| formula | space group | case | theory | remark | result |
|---|---|---|---|---|---|
| In-Ga-Zn oxide (amorphous, 2:2:1 metal atomic ratio) | - | O atom (bonded to 2 Ga; to 1 In and 2 Ga without the defect; 3.38 Å from the defect) at interstitial H (charge -1; as a hydroxyl; nearest metals In at 2.6 Å, In at 2.8 Å, In at 2.9 Å, Ga at 3.0 Å and In at 3.1 Å) | DFT (r2SCAN) | not checked against measurements; a learned potential made the glass; the structure isn't a minimum in HSE06; metals trap two of the electrons, and in HSE06 such forms are almost never as stable as charge +1; includes a lasting rearrangement of the glass; without the cell's charged background, about 0.2 eV higher per unit of positive charge; with the core hole its sign may differ | initial-state contribution to the O 1s binding energy shift from the average over O atoms in the defect-free film -0.57 eV; defect-induced initial-state shift in the O 1s binding energy of the same atom -0.40 eV |
| Pca2₁ Hf$_{0.5}$Zr$_{0.5}$O$_2$ with 3.12% Gd on cation sites and 1.56% F on anion sites | - | cell and ions relaxed to zero stress, single Zr$_{16}$Hf$_{15}$GdO$_{63}$F SQS cell | r2SCAN+rVV10 | - | crystallographic density 8.179 g/cc; effective phonon frequency of the polar modes 306 cm-1 |
| Sc(cyclo[C(CH2)CHCHCHCH]) adsorbed on Sc/Si-terminated ScSi(010) (axes c < a < b) | - | - | rev-vdW-DF2 | this method missed its lab check; the program warned about an electronic state | formation energy relative to Sc(s), CH$_4$(g) and H$_2$(g) 5.02 eV |
| gas-phase formation of TaBr$_4$Cl and HBr from TaBr$_5$ and HCl by protonolysis | - | - | CCSD(T)//ωB97X-D3(BJ) | the same calculation in ωB97M-V missed its lab check on transition metals' reaction enthalpies | enthalpy of reaction at 298 K -0.3 kJ mol⁻¹ |
| SiO$_2$ on (110)-oriented Si$_{0.75}$Ge$_{0.25}$ strained to match the silicon lattice | - | model's only Si atom bonded to two Si, one Ge and one H in the Si0.75Ge0.25 in a stack | PBEsol on HSE06 geometries | atoms' shifts narrowly missed their lab check; one small model of the interface; the frozen core made Si's shifts 12% too large in test molecules | initial-state Si 2p binding-energy shift (relative to the mean line inside the Si0.75Ge0.25) -0.56 eV |
| gas-phase dissociative ionization e⁻ + nOctSH → CH3CH2CH2CH2CH2CH2CH2CH2⁺ (rearranged) + SH + 2 e⁻ | - | parent molecule: 1-octanethiol | ωB97M-V//ωB97X-D3(BJ) | not checked against measurements | thermochemical reaction threshold ΔE(0 K) 9.89 eV |
| an extra Cs atom in amorphous InGaZnO4 | - | charge +1, mean over cells | PBEsol on r2SCAN geometries | not checked against measurements; a learned potential made the glass; a lower path may be missing | barrier to diffuse 10 Å from its lowest-energy site 3.54 eV |
| wurtzite AlN with Lu on 16.7% of the cation sites | - | stress-free, one quasi-random Al40Lu8N48 cell | DFT-PBEsol | the same calculation in r2SCAN+rVV10 missed its lab check | ε$_{xx}$^∞ (x ⊥ c) 5.04; high-frequency dielectric constant parallel to the c axis 5.26 |
| wurtzite AlN | P63mc | C on Al's site, charge 0, spin 1/2, about Cs symmetry, nucleus: Al with 4 N at 1.87 to 2.03 Å, 3.15 Å from the atom with the most spin | r2SCAN on HSE06 geometries | - | e²qQ/h of ²⁷Al -7.70 MHz; net unpaired spin inside the atomic Voronoi polyhedron 0.029 electrons |
| gaseous SnH2(vinyl) | - | name: dihydrido(vinyl)tin | ωB97X-D3(BJ) | - | zero-point vibrational energy 1.481 eV; min. harmonic vib. freq. 125 cm-1; highest vibrational frequency in the harmonic approximation 3213 cm-1 |
| gallium nitride | P6$_3$mc, No. 186 | N vacancy at the threading edge (a-type) dislocation, Burgers vector 1/3⟨11-20⟩, line along [0001], glide plane (1-100), core structure: 5/7 ring, one defect per 10.4 Å of line | DFT (r2SCAN) | this method missed its lab check in Si | E$_b$ to the dislocation (E$_b$ > 0 attractive), E$_F$ − E$_{VBM}$ = 1.14 eV 2.68 eV; E$_b$ to the dislocation (E$_b$ > 0 attractive), E$_F$ − E$_{VBM}$ = 1.99 eV 3.80 eV |
| bare Mo(110) versus amorphous SiO2 with 4.1 OH per nm² | - | initial uptake of MoO2Cl2 after the inhibitor butanoic acid (100 Pa; a full layer wherever it stays), precursor at 10 Pa | transition-state theory on r2SCAN+rVV10 (no better than guessing on published processes) | this method missed its lab check on sticking probabilities; first steps on ideal surfaces, not a film's selectivity; one patch of a glass that a learned potential made; the slab has a lower form; this approach missed its lab check on selectivity; uptake on SiO2 is rough | log10 of the ratio of the uptake rate on Mo(110) to that on SiO$_2$ at 250 °C 12.1 |
| InGaZnO$_4$ (amorphous, low density, 5.24 g/cm³) | - | O atom (bonded to 2 In and 2 Zn; 3.19 Å from the defect) at an O vacancy holding one H (charge -1; as H on metal; the missing O was bonded to 2 In and 2 Zn; nearest metals Zn at 2.1 Å, In at 2.2 Å, In at 2.3 Å, Zn at 2.3 Å and Ga at 3.4 Å) | DFT (r2SCAN) | not checked against measurements; a learned potential made the glass; it may ionize in a larger cell; metals trap two of the electrons, and in HSE06 such forms are almost never as stable as charge +1; without the cell's charged background, about 0.2 eV higher per unit of positive charge; with the core hole its sign may differ | initial-state contribution to the O 1s binding energy shift from the average over O atoms in the defect-free film 0.21 eV; defect-induced initial-state shift in the O 1s binding energy of the same atom -0.12 eV |
| adlayer of Cp on Si-terminated tetragonal WSi2(112) | - | 1.24 nm² surface supercell | RPBE//rev-vdW-DF2 | not checked against measurements; the surface itself rearranges; a forced packing, past saturation | mean formation energy per adsorbate at 5.6 per nm², against CH$_4$(g) and H$_2$(g) 7.51 eV; mean formation energy per adsorbate at 6.4 per nm², against CH$_4$(g) and H$_2$(g) 8.22 eV |
| Pca2₁ HfO$_2$ with Y on 6.25% and Ta on 6.25% of the cation sites | - | (001) film, +2% biaxial strain, one Hf$_{28}$Y$_2$Ta$_2$O$_{64}$ SQS | DFT (LDA) | not checked against measurements | lattice constant a 5.292 Å; b-axis lattice constant 5.089 Å; lattice constant c 4.944 Å |
| H interstitial in amorphous In-Ga-Zn-O (In:Ga:Zn = 2:3:1) | - | H attached to In at a distance of 1.72 Å, q = -1, no O closer to H than the one at 2.59 Å | DFT (r2SCAN) | a learned potential made the glass; this method's wavenumbers just missed their lab check | ω$_{max}$ of H (harmonic) 1773 cm-1; Q$_B$(H) -0.33 e |
| an isolated pair of neutral Ga and Br atoms | - | lowest electronic state found, relative to the separate atoms | scalar-relativistic r2SCAN | not checked against measurements | interaction energy ΔE$_{int}$ at 0.25 Å 10987.3 eV; interaction energy ΔE$_{int}$ at 0.3 Å 7163.3 eV; interaction energy ΔE$_{int}$ at 0.35 Å 4748.1 eV; interaction energy ΔE$_{int}$ at 0.4 Å 3301.3 eV; interaction energy ΔE$_{int}$ at 0.45 Å 2369.8 eV; interaction energy ΔE$_{int}$ at 0.5 Å 1724.2 eV |
| ligand exchange between [TaO(OH)$_4$(H$_2$O)]⁻ and H$_3$PO$_4$ yielding [Ta(HPO$_4$)(OH)$_4$(H$_2$O)]⁻ and H$_2$O in aqueous solution | - | ligand, in any protonation state: phosphate | ωB97M-V/C-PCM//B3LYP-D4 with no outer waters | not checked against measurements, and ωB97M-V/SMD's mean absolute error on binding constants is 8.1 log units | common logarithm of the reaction equilibrium constant at 25 °C 14.0 |
| a-InZnO (In:Zn = 1:5) | - | O atom (bonded to 1 In and 3 Zn at 1.94 to 2.17 Å) (the lower in coupling of 2 such), defect-free, melt-quenched sample 1 | DFT (r2SCAN) | such values missed their lab check; a learned potential made the glass | ¹⁷O quadrupolar coupling constant C_Q -2.92 MHz; η$_Q$ 0.50 |
| zero-bias junction of w-GaN(0001) with N-terminated NbN(111) on both sides | - | 8 cation planes thick, rock-salt NbN strained to fit the film, abrupt single-domain model, at the interface that the polarization points toward | r2SCAN+rVV10 | not checked against measurements | d(outermost film cations–first electrode plane) 1.94 Å; rumpling of the electrode's first atomic plane 0.00 Å; QTAIM charge per unit area on the closer half of the electrode -4.27 e/nm²; mean Bader charge on the outermost nitrogen atoms of the film -1.61 e; maximum protrusion of film nitrogen beyond the film's outermost cations -0.63 Å |
| diamond cubic Si | Fd-3m | interstitial Na, charge +1, no free-carrier scattering | PBEsol (partly with r2SCAN force constants) + T-matrix and Boltzmann transport | the same calculation in r2SCAN missed its lab check on dopants that give free carriers | phonon thermal conductivity at 300 K and a defect density of 1 × 10¹⁷ cm⁻³ 131 W m⁻¹ K⁻¹; lattice thermal conductivity at 300 K for a defect concentration of 1 × 10¹⁸ cm⁻³ 131 W m⁻¹ K⁻¹; κ$_L$ at 300 K with 1 × 10¹⁹ defects/cm³ 125 W m⁻¹ K⁻¹; lattice thermal conductivity at 300 K for a defect concentration of 1 × 10²⁰ cm⁻³ 94.6 W m⁻¹ K⁻¹; lattice thermal conductivity (LTC) with 1 × 10^21 defects/cm^3 at T = 300 K 49.2 W m⁻¹ K⁻¹ |
| antipolar Pbca HfO$_2$ (210) slab in vacuum (12 cation layers) | - | 10.0 x 5.2 x 5.0 Å reference cell for hkl, uncovered surfaces | r2SCAN+rVV10 | not checked against measurements | ⟨d$_M$–O⟩ for surface μ_2-O 1.99 Å; mean Bader charge q$_B$ of μ_2-O at the surface -1.25 e; ⟨d$_M$–O⟩ for surface μ_3-O 2.10 Å; mean Bader charge q$_B$ of μ_3-O at the surface -1.31 e |
| 4H-SiC | P63mc | Si on C's site next to a vacancy of C, 4H polytype, charge -1, spin 1/2, on the quasi-cubic site of C and the quasi-cubic site of C, about C1 symmetry, nucleus: Si with 3 C at 1.90 to 1.97 Å, with the most spin | hybrid DFT (HSE06) | the isotropic part lacks core polarization | eigenvalue of A(²⁹Si) closest to zero -358 MHz; ²⁹Si principal hyperfine coupling constant (intermediate in magnitude) -364 MHz; ²⁹Si A-tensor eigenvalue of greatest magnitude -451 MHz |
| single gas-phase pair of neutral P and Ta atoms | - | lowest electronic state found, classical scattering, repulsive part of the potential, vs. center-of-mass energy | scalar-relativistic LDA | not checked against measurements | momentum transfer cross-section σ$_{mt}$ at a collision energy of 100 eV 3.91 Å²; momentum transfer cross-section σ$_{mt}$ at a collision energy of 300 eV 2.43 Å²; momentum transfer cross-section σ$_{mt}$ at a collision energy of 1000 eV 1.27 Å²; momentum transfer cross-section σ$_{mt}$ at a collision energy of 3000 eV 0.654 Å² |